Relaxed structures from a DFT study of Zr(cyclo[C(CH3)CHCCHCH])(CH3O)(MeCp)(CH3) adsorbed on Al-terminated D023-ZrAl3(110)

They can include metastable forms and reference structures, such as a clean host or a free molecule. Learned potentials proposed many of the starting structures, and made any amorphous part.

A slab (Al110C14H19OZr31), relaxed in rev-vdW-DF2 with the first 80 atoms held:
175
Lattice="16.5987 0 0 -7.5872 14.7631 0 0 0 27.5" pbc="T T F"
Al 8.299 0 6
Al 15.389 0.738 6
Al 5.881 1.476 6
Al 12.971 2.215 6
Al 3.462 2.953 6
Al 10.552 3.691 6
Al 1.044 4.429 6
Al 8.134 5.167 6
Al -1.375 5.905 6
Al 5.715 6.643 6
Al -3.794 7.382 6
Al 3.296 8.12 6
Al 10.386 8.858 6
Al 0.878 9.596 6
Al 7.968 10.334 6
Al -1.541 11.072 6
Al 5.549 11.81 6
Al -3.959 12.549 6
Al 3.131 13.287 6
Al -6.378 14.025 6
Al 3.546 0.37 7.417
Zr 10.692 1.2 7.417
Zr 1.07 1.753 7.417
Al 8.216 2.583 7.417
Al -1.292 3.323 7.417
Zr 5.854 4.153 7.417
Zr 12.831 4.705 7.417
Al 3.379 5.535 7.417
Al 10.47 6.275 7.417
Zr 1.017 7.105 7.417
Zr 7.994 7.658 7.417
Al -1.458 8.488 7.417
Al 5.633 9.228 7.417
Zr -3.82 10.058 7.417
Zr 3.157 10.611 7.417
Al 10.303 11.441 7.417
Al 0.796 12.181 7.417
Zr 7.942 13.011 7.417
Zr -1.68 13.563 7.417
Al 5.466 14.393 7.417
Al 8.299 0 8.834
Al 15.389 0.738 8.834
Al 5.881 1.476 8.834
Al 12.971 2.215 8.834
Al 3.462 2.953 8.834
Al 10.552 3.691 8.834
Al 1.044 4.429 8.834
Al 8.134 5.167 8.834
Al -1.375 5.905 8.834
Al 5.715 6.643 8.834
Al -3.794 7.382 8.834
Al 3.296 8.12 8.834
Al 10.386 8.858 8.834
Al 0.878 9.596 8.834
Al 7.968 10.334 8.834
Al -1.541 11.072 8.834
Al 5.549 11.81 8.834
Al -3.959 12.549 8.834
Al 3.131 13.287 8.834
Al -6.378 14.025 8.834
Zr 3.488 0.276 10.25
Al 10.634 1.106 10.25
Al 1.127 1.846 10.25
Zr 8.273 2.676 10.25
Zr -1.349 3.229 10.25
Al 5.797 4.059 10.25
Al 12.889 4.799 10.25
Zr 3.436 5.629 10.25
Zr 10.413 6.182 10.25
Al 0.96 7.012 10.25
Al 8.051 7.752 10.25
Zr -1.401 8.582 10.25
Zr 5.576 9.134 10.25
Al -3.877 9.964 10.25
Al 3.214 10.704 10.25
Zr 10.36 11.534 10.25
Zr 0.738 12.087 10.25
Al 7.885 12.917 10.25
Al -1.623 13.657 10.25
Zr 5.523 14.487 10.25
Al 5.874 1.481 11.581
Al 3.459 2.959 11.588
Al 1.045 4.425 11.584
Al -1.379 5.897 11.579
Al -3.792 7.377 11.581
Al 10.391 8.86 11.579
Al 7.965 10.329 11.551
Al 5.548 11.814 11.626
Al 3.138 13.284 11.614
Al 0.712 14.761 11.572
Al 15.369 0.741 11.726
Al 12.984 2.196 11.724
Al 10.537 3.698 11.719
Al 8.145 5.156 11.726
Al 5.695 6.659 11.714
Al 3.332 8.115 11.737
Al 0.88 9.608 11.702
Al -1.528 11.065 11.712
Al -3.977 12.559 11.716
Al -6.363 14.015 11.719
Zr 10.669 1.181 13.05
Zr 1.007 7.098 13.039
Zr 8.009 7.656 13.044
Zr -3.821 10.045 13.045
Zr 7.937 12.973 13.044
Zr -1.686 13.58 13.048
Zr 1.072 1.765 13.055
Zr 5.839 4.164 13.064
Zr 12.839 4.703 13.051
Zr 3.177 10.639 13.103
Al 5.639 9.207 13.222
Al 3.411 5.595 13.295
Al 0.75 12.148 13.347
Al 3.49 0.296 13.412
Al 8.258 2.68 13.409
Al -1.347 3.225 13.418
Al 10.428 6.183 13.406
Al -1.422 8.556 13.397
Al 10.371 11.523 13.405
Al 5.463 14.384 13.367
Al 8.266 0.04 14.21
Al 5.868 1.496 14.227
Al 3.457 2.952 14.245
Al 1.033 4.433 14.242
Al -1.374 5.901 14.228
Al 12.804 7.371 14.232
Al 10.402 8.839 14.223
Al 8.041 10.31 14.177
Al 3.065 13.297 14.382
Al 0.886 9.613 14.514
Al -1.534 11.065 14.521
Al 5.617 11.791 14.471
Al 15.35 0.705 14.557
Al 12.973 2.163 14.555
Al 10.548 3.683 14.555
Al 8.152 5.169 14.574
Al 5.747 6.668 14.615
Al 3.17 8.112 14.586
Al -3.969 12.555 14.553
Al -6.386 14.017 14.551
H 5.769 9.597 15.945
C 4.53 7.738 16.019
O 3.212 12.998 16.204
Zr 3.455 10.806 16.323
C 5.267 8.869 16.586
C 5.789 11.909 16.588
H 11.542 0.123 16.667
H 5.965 12.996 16.663
H 6.74 11.4 16.803
H 0.94 8.749 16.877
H 4.108 5.741 16.96
C 4.615 6.707 17.018
H 0.377 11.42 16.999
C 3.39 14.066 17.141
C 1.522 9.521 17.384
C 1.195 10.905 17.501
H 5.159 11.679 17.489
H 2.407 14.457 17.455
C 5.815 8.461 17.826
H 3.945 13.715 18.023
C 5.409 7.144 18.105
C 2.661 9.273 18.195
H 3.151 8.31 18.324
H 6.5 9.05 18.439
C 2.109 11.48 18.413
H 2.11 12.518 18.734
C 3.019 10.483 18.854
H 5.78 5.268 19.098
C 5.75 6.344 19.325
H 6.731 6.634 19.731
H 4.829 9.873 19.849
C 4.052 10.644 19.926
H 4.536 11.632 19.897
H 5.008 6.487 20.129
H 3.58 10.544 20.917

A slab (Al110C14H19OZr31), relaxed in rev-vdW-DF2 with the first 80 atoms held:
175
Lattice="16.5987 0 0 -7.5872 14.7631 0 0 0 27.5" pbc="T T F"
Al 8.299 0 6
Al 15.389 0.738 6
Al 5.881 1.476 6
Al 12.971 2.215 6
Al 3.462 2.953 6
Al 10.552 3.691 6
Al 1.044 4.429 6
Al 8.134 5.167 6
Al -1.375 5.905 6
Al 5.715 6.643 6
Al -3.794 7.382 6
Al 3.296 8.12 6
Al 10.386 8.858 6
Al 0.878 9.596 6
Al 7.968 10.334 6
Al -1.541 11.072 6
Al 5.549 11.81 6
Al -3.959 12.549 6
Al 3.131 13.287 6
Al -6.378 14.025 6
Al 3.546 0.37 7.417
Zr 10.692 1.2 7.417
Zr 1.07 1.753 7.417
Al 8.216 2.583 7.417
Al -1.292 3.323 7.417
Zr 5.854 4.153 7.417
Zr 12.831 4.705 7.417
Al 3.379 5.535 7.417
Al 10.47 6.275 7.417
Zr 1.017 7.105 7.417
Zr 7.994 7.658 7.417
Al -1.458 8.488 7.417
Al 5.633 9.228 7.417
Zr -3.82 10.058 7.417
Zr 3.157 10.611 7.417
Al 10.303 11.441 7.417
Al 0.796 12.181 7.417
Zr 7.942 13.011 7.417
Zr -1.68 13.563 7.417
Al 5.466 14.393 7.417
Al 8.299 0 8.834
Al 15.389 0.738 8.834
Al 5.881 1.476 8.834
Al 12.971 2.215 8.834
Al 3.462 2.953 8.834
Al 10.552 3.691 8.834
Al 1.044 4.429 8.834
Al 8.134 5.167 8.834
Al -1.375 5.905 8.834
Al 5.715 6.643 8.834
Al -3.794 7.382 8.834
Al 3.296 8.12 8.834
Al 10.386 8.858 8.834
Al 0.878 9.596 8.834
Al 7.968 10.334 8.834
Al -1.541 11.072 8.834
Al 5.549 11.81 8.834
Al -3.959 12.549 8.834
Al 3.131 13.287 8.834
Al -6.378 14.025 8.834
Zr 3.488 0.276 10.25
Al 10.634 1.106 10.25
Al 1.127 1.846 10.25
Zr 8.273 2.676 10.25
Zr -1.349 3.229 10.25
Al 5.797 4.059 10.25
Al 12.889 4.799 10.25
Zr 3.436 5.629 10.25
Zr 10.413 6.182 10.25
Al 0.96 7.012 10.25
Al 8.051 7.752 10.25
Zr -1.401 8.582 10.25
Zr 5.576 9.134 10.25
Al -3.877 9.964 10.25
Al 3.214 10.704 10.25
Zr 10.36 11.534 10.25
Zr 0.738 12.087 10.25
Al 7.885 12.917 10.25
Al -1.623 13.657 10.25
Zr 5.523 14.487 10.25
Al 8.297 0.001 11.58
Al 5.877 1.473 11.582
Al 3.461 2.952 11.579
Al 1.044 4.434 11.584
Al -1.375 5.901 11.584
Al -3.794 7.38 11.569
Al 10.387 8.861 11.583
Al 7.966 10.334 11.58
Al 5.545 11.809 11.584
Al 3.132 13.287 11.586
Al 15.395 0.735 11.678
Al 12.987 2.206 11.714
Al 10.533 3.703 11.72
Al 8.134 5.167 11.703
Al 5.691 6.659 11.722
Al 3.309 8.113 11.723
Al 0.862 9.608 11.724
Al -1.523 11.063 11.723
Al -3.972 12.558 11.721
Al -6.354 14.01 11.721
Zr 10.688 1.202 13.029
Zr 1.088 1.768 13.045
Zr 5.832 4.142 13.043
Zr 7.997 7.679 13.048
Zr -3.823 10.047 13.05
Zr 7.938 12.988 13.044
Zr 12.811 4.696 13.069
Zr 1.006 7.095 13.054
Zr 3.163 10.626 13.057
Zr -1.671 13.574 13.054
Al 3.507 0.297 13.406
Al 8.284 2.691 13.396
Al -1.368 3.21 13.392
Al 3.417 5.611 13.404
Al -1.409 8.567 13.417
Al 5.586 9.159 13.405
Al 10.353 11.51 13.407
Al 0.753 12.11 13.414
Al 5.526 14.507 13.382
Al 10.393 6.145 13.479
Al 8.317 0.02 14.22
Al 5.893 1.482 14.226
Al 3.462 2.953 14.232
Al 1.028 4.429 14.231
Al -1.392 5.887 14.222
Al 12.802 7.376 14.196
Al 10.391 8.842 14.227
Al 7.971 10.335 14.233
Al 5.545 11.822 14.233
Al 3.143 13.316 14.231
Al 15.454 0.693 14.477
Al 8.076 5.192 14.504
Al 5.69 6.658 14.555
Al 3.307 8.114 14.556
Al 0.864 9.607 14.557
Al -1.526 11.067 14.557
Al -3.966 12.555 14.554
Al -6.352 14.011 14.555
Al 12.96 2.227 14.659
Al 10.536 3.635 14.755
H 8.369 2.793 16.331
H 11.646 6.111 16.393
C 13.326 1.909 16.59
O 10.367 3.331 16.623
C 9.175 2.643 17.068
H -1.544 3.253 17.096
H 11.711 0.456 17.151
H 9.369 1.562 17.166
H -2.432 5.584 17.182
C 14.29 2.552 17.437
C 11.963 5.886 17.411
C 12.554 1.076 17.463
H 9.178 5.789 17.552
C 13.286 5.58 17.821
H 8.849 3.048 18.036
Zr 12.042 3.439 18.037
C 11.097 5.784 18.531
C 9.625 6.055 18.523
H 9.428 7.127 18.685
C 13.039 1.206 18.789
C 14.13 2.114 18.783
C 13.245 5.291 19.214
H 9.102 5.501 19.314
H 10.394 1.72 19.622
C 11.901 5.415 19.646
H 12.658 0.69 19.668
H -0.955 3.314 19.746
C 10.798 2.724 19.833
H -2.504 5.035 19.84
C 15.018 2.433 19.946
H 9.95 3.404 20.023
H 15.699 1.589 20.144
H 11.54 5.256 20.659
H 11.37 2.651 20.773
H 14.446 2.612 20.869

A slab (Al110C14H19OZr31), relaxed in rev-vdW-DF2 with the first 80 atoms held:
175
Lattice="16.5987 0 0 -7.5872 14.7631 0 0 0 27.5" pbc="T T F"
Al 8.299 0 6
Al 15.389 0.738 6
Al 5.881 1.476 6
Al 12.971 2.215 6
Al 3.462 2.953 6
Al 10.552 3.691 6
Al 1.044 4.429 6
Al 8.134 5.167 6
Al -1.375 5.905 6
Al 5.715 6.643 6
Al -3.794 7.382 6
Al 3.296 8.12 6
Al 10.386 8.858 6
Al 0.878 9.596 6
Al 7.968 10.334 6
Al -1.541 11.072 6
Al 5.549 11.81 6
Al -3.959 12.549 6
Al 3.131 13.287 6
Al -6.378 14.025 6
Al 3.546 0.37 7.417
Zr 10.692 1.2 7.417
Zr 1.07 1.753 7.417
Al 8.216 2.583 7.417
Al -1.292 3.323 7.417
Zr 5.854 4.153 7.417
Zr 12.831 4.705 7.417
Al 3.379 5.535 7.417
Al 10.47 6.275 7.417
Zr 1.017 7.105 7.417
Zr 7.994 7.658 7.417
Al -1.458 8.488 7.417
Al 5.633 9.228 7.417
Zr -3.82 10.058 7.417
Zr 3.157 10.611 7.417
Al 10.303 11.441 7.417
Al 0.796 12.181 7.417
Zr 7.942 13.011 7.417
Zr -1.68 13.563 7.417
Al 5.466 14.393 7.417
Al 8.299 0 8.834
Al 15.389 0.738 8.834
Al 5.881 1.476 8.834
Al 12.971 2.215 8.834
Al 3.462 2.953 8.834
Al 10.552 3.691 8.834
Al 1.044 4.429 8.834
Al 8.134 5.167 8.834
Al -1.375 5.905 8.834
Al 5.715 6.643 8.834
Al -3.794 7.382 8.834
Al 3.296 8.12 8.834
Al 10.386 8.858 8.834
Al 0.878 9.596 8.834
Al 7.968 10.334 8.834
Al -1.541 11.072 8.834
Al 5.549 11.81 8.834
Al -3.959 12.549 8.834
Al 3.131 13.287 8.834
Al -6.378 14.025 8.834
Zr 3.488 0.276 10.25
Al 10.634 1.106 10.25
Al 1.127 1.846 10.25
Zr 8.273 2.676 10.25
Zr -1.349 3.229 10.25
Al 5.797 4.059 10.25
Al 12.889 4.799 10.25
Zr 3.436 5.629 10.25
Zr 10.413 6.182 10.25
Al 0.96 7.012 10.25
Al 8.051 7.752 10.25
Zr -1.401 8.582 10.25
Zr 5.576 9.134 10.25
Al -3.877 9.964 10.25
Al 3.214 10.704 10.25
Zr 10.36 11.534 10.25
Zr 0.738 12.087 10.25
Al 7.885 12.917 10.25
Al -1.623 13.657 10.25
Zr 5.523 14.487 10.25
Al 7.962 10.329 11.547
Al 8.296 0.004 11.576
Al 5.878 1.482 11.582
Al 3.461 2.952 11.579
Al 1.039 4.425 11.579
Al -1.378 5.903 11.581
Al -3.791 7.375 11.58
Al 10.392 8.858 11.577
Al 5.546 11.81 11.64
Al 3.132 13.289 11.609
Al 15.37 0.734 11.729
Al 12.989 2.194 11.722
Al 10.542 3.697 11.716
Al 8.15 5.149 11.717
Al 5.708 6.651 11.7
Al 3.315 8.129 11.71
Al 0.864 9.611 11.703
Al -1.54 11.071 11.701
Al -3.981 12.561 11.719
Al -6.369 14.012 11.723
Zr 10.675 1.182 13.044
Zr 12.846 4.701 13.049
Zr 1.008 7.104 13.043
Zr 8.022 7.647 13.026
Zr -3.831 10.042 13.041
Zr 3.151 10.666 13.048
Zr -1.689 13.585 13.048
Zr 1.073 1.764 13.052
Zr 5.847 4.162 13.063
Zr 7.928 12.962 13.062
Al 5.6 9.154 13.249
Al 3.489 0.298 13.418
Al 8.26 2.671 13.39
Al -1.339 3.226 13.419
Al 10.44 6.182 13.389
Al -1.427 8.551 13.383
Al 10.364 11.516 13.411
Al 0.737 12.148 13.369
Al 5.465 14.362 13.369
Al 3.469 5.701 13.481
Al 8.273 0.041 14.22
Al 5.871 1.501 14.228
Al 3.456 2.976 14.222
Al 1.063 4.444 14.226
Al -1.364 5.902 14.23
Al 12.809 7.368 14.232
Al 10.398 8.83 14.223
Al 8.028 10.293 14.166
Al 3.084 13.321 14.374
Al 12.977 2.159 14.545
Al 10.553 3.68 14.545
Al 8.177 5.156 14.537
Al 0.856 9.603 14.497
Al -1.556 11.063 14.492
Al 5.568 11.645 14.52
Al 15.344 0.702 14.56
Al 3.233 8.246 14.617
Al -3.973 12.553 14.553
Al -6.387 14.012 14.553
Al 5.806 6.651 14.681
O 3.451 13.061 16.153
Zr 3.189 10.815 16.307
H 6.256 8.768 16.355
C 5.399 8.121 16.525
C 4.012 8.543 16.525
C 5.719 11.432 16.617
H 4.864 14.527 16.608
H 0.177 11.843 16.676
H 6.564 10.744 16.765
H 6.075 12.442 16.877
H 4.167 4.156 16.963
C 5.503 6.767 16.972
C 3.309 7.342 16.973
C 3.94 14.086 17.018
H 10.777 0.127 17.111
H 2.223 7.253 17.054
H 0.477 9.162 17.076
C 4.185 6.291 17.249
H 6.431 6.268 17.26
C 0.914 11.361 17.317
C 1.11 9.953 17.479
H 5.041 11.169 17.475
C 3.827 4.911 17.695
H 2.74 4.8 17.814
H 4.156 13.67 18.013
C 1.829 12.02 18.162
H 1.922 13.097 18.263
C 2.163 9.775 18.414
H 4.302 4.657 18.656
H 2.543 8.827 18.781
C 2.623 11.051 18.835
H 4.155 12.266 19.775
H 4.419 10.51 19.906
C 3.652 11.297 19.899
H 3.178 11.302 20.893

A slab (Al110C14H19OZr31), relaxed in rev-vdW-DF2 with the first 80 atoms held:
175
Lattice="16.5987 0 0 -7.5872 14.7631 0 0 0 27.5" pbc="T T F"
Al 8.299 0 6
Al 15.389 0.738 6
Al 5.881 1.476 6
Al 12.971 2.215 6
Al 3.462 2.953 6
Al 10.552 3.691 6
Al 1.044 4.429 6
Al 8.134 5.167 6
Al -1.375 5.905 6
Al 5.715 6.643 6
Al -3.794 7.382 6
Al 3.296 8.12 6
Al 10.386 8.858 6
Al 0.878 9.596 6
Al 7.968 10.334 6
Al -1.541 11.072 6
Al 5.549 11.81 6
Al -3.959 12.549 6
Al 3.131 13.287 6
Al -6.378 14.025 6
Al 3.546 0.37 7.417
Zr 10.692 1.2 7.417
Zr 1.07 1.753 7.417
Al 8.216 2.583 7.417
Al -1.292 3.323 7.417
Zr 5.854 4.153 7.417
Zr 12.831 4.705 7.417
Al 3.379 5.535 7.417
Al 10.47 6.275 7.417
Zr 1.017 7.105 7.417
Zr 7.994 7.658 7.417
Al -1.458 8.488 7.417
Al 5.633 9.228 7.417
Zr -3.82 10.058 7.417
Zr 3.157 10.611 7.417
Al 10.303 11.441 7.417
Al 0.796 12.181 7.417
Zr 7.942 13.011 7.417
Zr -1.68 13.563 7.417
Al 5.466 14.393 7.417
Al 8.299 0 8.834
Al 15.389 0.738 8.834
Al 5.881 1.476 8.834
Al 12.971 2.215 8.834
Al 3.462 2.953 8.834
Al 10.552 3.691 8.834
Al 1.044 4.429 8.834
Al 8.134 5.167 8.834
Al -1.375 5.905 8.834
Al 5.715 6.643 8.834
Al -3.794 7.382 8.834
Al 3.296 8.12 8.834
Al 10.386 8.858 8.834
Al 0.878 9.596 8.834
Al 7.968 10.334 8.834
Al -1.541 11.072 8.834
Al 5.549 11.81 8.834
Al -3.959 12.549 8.834
Al 3.131 13.287 8.834
Al -6.378 14.025 8.834
Zr 3.488 0.276 10.25
Al 10.634 1.106 10.25
Al 1.127 1.846 10.25
Zr 8.273 2.676 10.25
Zr -1.349 3.229 10.25
Al 5.797 4.059 10.25
Al 12.889 4.799 10.25
Zr 3.436 5.629 10.25
Zr 10.413 6.182 10.25
Al 0.96 7.012 10.25
Al 8.051 7.752 10.25
Zr -1.401 8.582 10.25
Zr 5.576 9.134 10.25
Al -3.877 9.964 10.25
Al 3.214 10.704 10.25
Zr 10.36 11.534 10.25
Zr 0.738 12.087 10.25
Al 7.885 12.917 10.25
Al -1.623 13.657 10.25
Zr 5.523 14.487 10.25
Al 8.302 0 11.581
Al 5.882 1.476 11.584
Al 3.462 2.955 11.579
Al 1.042 4.431 11.578
Al -1.376 5.906 11.582
Al -3.792 7.381 11.584
Al 10.388 8.856 11.579
Al 7.962 10.333 11.565
Al 5.548 11.814 11.583
Al 3.132 13.287 11.582
Al 15.371 0.746 11.709
Al 12.983 2.206 11.721
Al 10.533 3.702 11.723
Al 8.149 5.156 11.722
Al 5.7 6.651 11.722
Al 3.316 8.107 11.723
Al 0.867 9.603 11.72
Al -1.523 11.06 11.71
Al -3.971 12.556 11.715
Al -6.369 14.02 11.711
Zr 1.064 1.764 13.035
Zr 1.016 7.088 13.049
Zr 3.173 10.619 13.05
Zr -1.668 13.559 13.036
Zr 10.677 1.19 13.05
Zr 5.846 4.137 13.055
Zr 12.832 4.722 13.05
Zr 8.004 7.67 13.05
Zr -3.812 10.058 13.052
Zr 7.942 13.013 13.061
Al 8.255 2.652 13.415
Al -1.348 3.254 13.387
Al 3.425 5.606 13.409
Al 10.424 6.205 13.414
Al -1.404 8.556 13.386
Al 5.588 9.148 13.415
Al 0.759 12.097 13.393
Al 5.496 14.464 13.374
Al 3.448 0.208 13.458
Al 10.416 11.631 13.55
Al 5.86 1.452 14.226
Al 3.458 2.93 14.216
Al 1.041 4.419 14.221
Al -1.376 5.907 14.232
Al -3.792 7.399 14.23
Al 10.395 8.888 14.213
Al 7.989 10.334 14.189
Al 5.562 11.813 14.229
Al 3.13 13.284 14.233
Al 0.697 14.751 14.228
Al 15.321 0.763 14.5
Al 12.968 2.213 14.547
Al 0.883 9.592 14.543
Al -1.494 11.038 14.518
Al 10.537 3.698 14.555
Al 8.146 5.157 14.554
Al 5.703 6.648 14.555
Al 3.31 8.109 14.556
Al -3.857 12.504 14.759
Al -6.46 14.137 14.764
H 0.914 1.668 16.344
H 8.474 11.987 16.416
O -6.305 14.395 16.632
C -3.722 12.589 16.743
C 1.282 0.992 17.133
H 10.193 10.071 17.224
H -3.284 14.748 17.169
H 2.304 1.3 17.408
H -3.969 10.452 17.379
C 8.803 11.808 17.44
C -3.405 13.731 17.547
H 7.424 14.224 17.576
C -3.774 11.489 17.658
C 9.725 10.818 17.861
H 0.623 1.069 18.01
Zr -5.683 12.983 18.177
C 7.419 13.704 18.546
C 8.408 12.58 18.564
H 6.397 13.32 18.7
C -3.271 13.336 18.901
C -3.496 11.935 18.983
C 9.905 10.97 19.264
H 7.615 14.438 19.341
C 9.093 12.05 19.694
H -3.023 13.982 19.741
H 2.488 0.478 19.845
H 10.541 10.357 19.899
H -3.717 10.069 20.042
C -5.755 14.369 20.008
C -3.343 11.088 20.21
H -6.78 14.739 20.177
H -2.279 11.005 20.483
H 9.008 12.416 20.713
H -5.428 13.891 20.947
H -3.868 11.513 21.079
